- Ni_2/CoSi₂(111) (bare, Si-Co-Si-terminated), most favorable lying-down configuration: r²SCAN+rVV10 shortest intracluster Ni–Ni distance 2.58 Å, shortest distance to a surface Co atom 2.24 Å, sum of the Bader charges of the cluster atoms -0.28 e, total Hirshfeld spin moment of the cluster 0.7 μB, adhesion energy from a single-point free-cluster reference at the supported geometry (positive if bound) 8.09 eV